With r2SCAN, we obtain for CsLiF2 (#15) a net moment of 0.0 μB/atom.